DFT results

## Si–N bond cleavage in Si(OH)3-NHBH2 (a cluster model of SiBN) by OH⁻ in aqueous solution, microsolvated by 3 extra waters, 1 mol/L etchant, associative route
PBE0-D3(BJ)/SMD//B3LYP-D4 results
remark: this method missed its lab check; ωB97M-V's Si-N barriers are far below those from measured etch rates
Gibbs free energy barrier at 25 °C (largest rise from the reactants or any preceding minimum): 74.8 kJ/mol
log10(k_Eyring/s⁻¹) per bond at 25 °C with 1 mol/L etchant: -0.3

## SiON wet-etch step in which HF2⁻ cleaves the Si-O bond of the model cluster Si(NH2)2(OH)-OSiH3 in water, microsolvated by 3 extra waters, 1 mol/L etchant, associative route
LC-ωPBE-D3(BJ)/SMD//B3LYP-D4 results
remark: this method missed its lab check; probably overstates the barrier, as another protonated group would leave first
Gibbs free energy barrier at 25 °C (largest rise from the reactants or any preceding minimum): 74.9 kJ/mol
log10(k_Eyring/s⁻¹) per bond at 25 °C with 1 mol/L etchant: -0.3

## the aqueous cleavage of the Ge-H bond of Ge(GeH3)2(SiH3)-H (a cluster model of SiGe) by water, 3 further explicit waters, in pure water, direct path with no adduct
PBE0-D3(BJ)/SMD//B3LYP-D4 results
remark: this method missed its lab check; ωB97M-V's barriers for Ge and SiGe are far above those from measured etch rates
Gibbs free energy barrier at 25 °C (largest rise from the reactants or any preceding minimum): 187.0 kJ/mol
log10 of the reaction rate per bond in 1/s from the Eyring equation for pure water at 25 °C: -20.0

## aqueous cleavage of the Si-O bond of Si(CH2Cl)(OH)2-OSiH3 (a cluster model of a low-k film or a silane's monolayer) by acid hydrolysis with H3O⁺, microsolvated by 3 extra waters, 1 mol/L etchant, associative route
r2SCAN-D4/SMD//B3LYP-D4 results
remark: this method missed its lab check; probably too high, as the hydronium must stay beside the bond
Gibbs free energy barrier at 25 °C (largest rise from the reactants or any preceding minimum): 88.7 kJ/mol
log10(k_Eyring/s⁻¹) per bond at 25 °C with 1 mol/L etchant: -2.8

## Si–O bond cleavage in Si(OSiH3)2F-OSiH3 (a cluster model of SiO2) by HF2⁻ in aqueous solution, microsolvated by 3 extra waters, 1 mol/L etchant, associative route
DLPNO-CCSD(T)/CBS//B3LYP-D4 plus ωB97M-V/SMD solvation results
remark: this method missed its lab check; B3LYP-D4 and ωB97M-V disagree, so the saddle may be misplaced
Gibbs free energy barrier at 25 °C (largest rise from the reactants or any preceding minimum): 61.5 kJ/mol
log10(k_Eyring/s⁻¹) per bond at 25 °C with 1 mol/L etchant: 2.0

## the aqueous cleavage of the Si-H bond of Si(OSiH3)(SiH3)(OH)-H (a cluster model of silicon with oxygen) by HF2⁻, 3 further explicit waters, etchant at 1 mol/L, associative path
r2SCAN-D4/SMD//B3LYP-D4 results
remark: this method missed its lab check
Gibbs free energy barrier at 25 °C (largest rise from the reactants or any preceding minimum): 38.7 kJ/mol
log10(k_Eyring/s⁻¹) per bond at 25 °C with 1 mol/L etchant: 6.0

## aqueous cleavage of the Si-H bond of Si(NH2)3-H (a cluster model of hydrogen-rich nitride or polysilazane) by OH⁻, microsolvated by 3 extra waters, 1 mol/L etchant, associative route
r2SCAN-D4/SMD//B3LYP-D4 results
remark: this method missed its lab check
Gibbs free energy barrier at 25 °C (largest rise from the reactants or any preceding minimum): 55.2 kJ/mol
log10(k_Eyring/s⁻¹) per bond at 25 °C with 1 mol/L etchant: 3.1

## Si–O bond cleavage in Si(OSiH3)(OH)2-OH (a cluster model of SiO2) by F⁻ in aqueous solution, 3 added explicit waters, c(etchant) = 1 mol/L, associative path instead of the lowest path located
DLPNO-CCSD(T)/CBS//B3LYP-D4 plus ωB97M-V/SMD solvation results
remark: this method missed its lab check
Gibbs free energy barrier at 25 °C (largest rise from the reactants or any preceding minimum): 92.6 kJ/mol

## hydrolysis of the Ge-Ge bond in GeF3-GeH3 (a cluster model of germanium) in aqueous solution, 3 additional explicit water molecules, pure water, associative pathway, not the lowest one found
LC-ωPBE-D3(BJ)/SMD//B3LYP-D4 results
remark: this method missed its lab check; ωB97M-V's barriers for Ge and SiGe are far above those from measured etch rates
Gibbs free energy barrier at 25 °C (largest rise from the reactants or any preceding minimum): 195.1 kJ/mol

## wet-etch step in which H3PO4 and H3O⁺ in water jointly break the Si-O bond of the SiO2 cluster model Si(OSiH3)2F-OSiH3, associative reaction path, 1 M etchant as a preformed complex, 3 added explicit waters
ωB97M-V/SMD//B3LYP-D4 results
remark: this method missed its lab check
Gibbs free energy barrier at 25 °C (largest rise from the reactants or any preceding minimum): 60.8 kJ/mol
decadic logarithm of the Eyring–Polanyi rate per bond in s⁻¹ at 25 °C with the pre-formed etchant complex at 1 mol dm⁻³: 2.1

## aqueous oxidation of the Si-Si bond of Si(GeH3)(SiH3)(OH)-SiH3 (a cluster model of SiGe) by peracetic acid, 3 additional explicit water molecules, 1 M etchant, stepwise oxidation, alternative to the lowest pathway found
r2SCAN-D4/SMD//B3LYP-D4 results
remark: this method missed its lab check
Gibbs free energy barrier at 25 °C (largest rise from the reactants or any preceding minimum): 66.4 kJ/mol

## the aqueous oxidation of the Ge-Si bond of Ge(GeH3)2(OH)-SiH3 (a cluster model of SiGe) by peracetic acid, 3 further explicit waters, etchant at 1 mol/L, multistep oxidation
PBE0-D3(BJ)/SMD//B3LYP-D4 results
remark: this method missed its lab check; the vibrations don't confirm a saddle; ωB97M-V's barriers for Ge and SiGe are far above those from measured etch rates
Gibbs free energy barrier at 25 °C (largest rise from the reactants or any preceding minimum): 71.4 kJ/mol
log10(k_Eyring/s⁻¹) per bond at 25 °C with 1 mol/L etchant: 0.3

## acid attack by aqueous H3O⁺ on the silicon nitride model cluster Si(NHSiH3)2F-NHSiH3 with hydrolysis of its Si–N bond, microsolvated by 3 extra waters, 1 mol/L etchant, associative route
ωB97M-V/C-PCM//B3LYP-D4 results
remark: this method missed its lab check; ωB97M-V's Si-N barriers are far below those from measured etch rates
Gibbs free energy barrier at 25 °C (largest rise from the reactants or any preceding minimum): 46.6 kJ/mol
log10(k_Eyring/s⁻¹) per bond at 25 °C with 1 mol/L etchant: 4.6

## hydrolytic Si–N scission mediated by aqueous H3PO4 in a Si(NHSiH3)(NH2)2-NHSiH3 cluster representing silicon nitride, microsolvated by 3 extra waters, 1 mol/L etchant, associative route
ωB97M-V/C-PCM//B3LYP-D4 results
remark: this method missed its lab check; probably overstates the barrier, as another protonated group would leave first; ωB97M-V's Si-N barriers are far below those from measured etch rates
Gibbs free energy barrier at 25 °C (largest rise from the reactants or any preceding minimum): 52.3 kJ/mol
log10(k_Eyring/s⁻¹) per bond at 25 °C with 1 mol/L etchant: 3.6

## Hf silicate Hf-O bond cleavage by HF (HfF3-OSi(OH)3 cluster, water as solvent), 3 additional explicit water molecules, 1 M etchant, pathway in which the metal first binds the incoming group
r2SCAN-D4/SMD//B3LYP-D4 results
remark: this method missed its lab check; the metal has fewer neighbors than in many solids, so may react far more easily than its film; the metal may hold too few waters; ωB97M-V's barriers on metals are below measured ones; forms with a further bridge, which can be much lower, were left out
Gibbs free energy barrier at 25 °C (largest rise from the reactants or any preceding minimum): 41.9 kJ/mol
log10(k_Eyring/s⁻¹) per bond at 25 °C with 1 mol/L etchant: 5.5

## aqueous cleavage of the P-O bond of PO(OH)2-OPO(OH)2 (a cluster model of phosphosilicate glass) by F⁻, 3 further explicit waters, etchant at 1 mol/L, an alternative to the lowest path found, dissociative path
ωB97M-V/SMD//B3LYP-D4 results
remark: this method missed its lab check; rough, as a constrained structure stands in for a saddle
Gibbs free energy barrier at 25 °C (largest rise from the reactants or any preceding minimum): 112.0 kJ/mol

## the aqueous cleavage of the B-O bond of B(OH)2-OB(OH)2 (a cluster model of B2O3) by OH⁻, 3 further explicit waters, etchant at 1 mol/L, associative path
ωB97M-V/C-PCM//B3LYP-D4 results
remark: this method missed its lab check
Gibbs free energy barrier at 25 °C (largest rise from the reactants or any preceding minimum): 47.2 kJ/mol
log10(k_Eyring/s⁻¹) per bond at 25 °C with 1 mol/L etchant: 4.5

## Zr–O scission by 2 HF(aq) in the Zr(OH)3-OZr(OH)3 cluster representing ZrO2, 1 M pre-complexed etchant, +3 explicit H2O, new metal-ligand bond forms first
ωB97M-V/C-PCM//B3LYP-D4 results
remark: this method missed its lab check; the metal has fewer neighbors than in many solids, so may react far more easily than its film; the metal may hold too few waters; ωB97M-V's barriers on metals are below measured ones; forms with a further bridge, which can be much lower, were left out
Gibbs free energy barrier at 25 °C (largest rise from the reactants or any preceding minimum): 68.2 kJ/mol
decadic logarithm of the Eyring–Polanyi rate per bond in s⁻¹ at 25 °C with the pre-formed etchant complex at 1 mol dm⁻³: 0.8

## Si-N bond-breaking step for H-rich SiN_x:H or polysilazane (cluster model SiH(NH2)2-NHSiH3) reacting with the HF/H3O⁺ pair in water, 3 more waters included explicitly, 1 mol dm⁻³ etchant with its components already associated, proceeds associatively, not by the lowest path found
PBE0-D3(BJ)/SMD//B3LYP-D4 results
remark: this method missed its lab check; ωB97M-V's Si-N barriers are far below those from measured etch rates
Gibbs free energy barrier at 25 °C (largest rise from the reactants or any preceding minimum): 34.7 kJ/mol

## Si–O bond cleavage in Si(OH)3-OSi(OH)3 (a cluster model of SiO2) by H2PO4⁻ in aqueous solution, microsolvated by 3 extra waters, 1 mol/L etchant, associative route
ωB97M-V/C-PCM//B3LYP-D4 results
remark: this method missed its lab check
Gibbs free energy barrier at 25 °C (largest rise from the reactants or any preceding minimum): 67.9 kJ/mol
log10(k_Eyring/s⁻¹) per bond at 25 °C with 1 mol/L etchant: 0.9

## H3O⁺-mediated Ti–O bond hydrolysis in TiF3–OTi(OH)3 (TiO2 cluster model) in aqueous solution, extra explicit H2O: 3, etchant: 1 mol/L, reaction type: hydrolysis
r2SCAN-D4/SMD//B3LYP-D4 results
remark: this method missed its lab check; probably too high, as the hydronium must stay beside the bond; the metal has fewer neighbors than in many solids, so may react far more easily than its film; the metal may hold too few waters; ωB97M-V's barriers on metals are below measured ones; forms with a further bridge, which can be much lower, were left out
Gibbs free energy barrier at 25 °C (largest rise from the reactants or any preceding minimum): 54.4 kJ/mol
log10(k_Eyring/s⁻¹) per bond at 25 °C with 1 mol/L etchant: 3.3

## aqueous cleavage of the Si-O bond of Si-OH at a corner of the cube Si8O12, whose other corners bear H (a cluster model of SiO2) by HF2⁻, microsolvated by 3 extra waters, 1 mol/L etchant, associative route
ωB97M-V/SMD//B3LYP-D4 results
remark: this method missed its lab check
Gibbs free energy barrier at 25 °C (largest rise from the reactants or any preceding minimum): 54.1 kJ/mol
log10(k_Eyring/s⁻¹) per bond at 25 °C with 1 mol/L etchant: 3.3
Eyring log(k_2/M⁻¹ s⁻¹) per bond at 25 °C and infinite dilution: 3.3

## reaction of HF with SiF3–OSi(OH)2F (model compound for SiO2) that cleaves the Si–O linkage in aqueous solution, microsolvated by 3 extra waters, 1 mol/L etchant, associative route
r2SCAN-D4/SMD//B3LYP-D4 results
remark: this method missed its lab check
Gibbs free energy barrier at 25 °C (largest rise from the reactants or any preceding minimum): 22.4 kJ/mol
log10(k_Eyring/s⁻¹) per bond at 25 °C with 1 mol/L etchant: 8.9

## aqueous oxidation of the Si-Si bond of Si(SiH3)(NH2)(OH)-SiH3 (a cluster model of silicon with nitrogen) by HO2⁻, multistep oxidation in 1 M etchant with 3 extra explicit solvent waters
r2SCAN-D4/SMD//B3LYP-D4 results
remark: this method missed its lab check
Gibbs free energy barrier at 25 °C (largest rise from the reactants or any preceding minimum): 32.4 kJ/mol
log10(k_Eyring/s⁻¹) per bond at 25 °C with 1 mol/L etchant: 7.1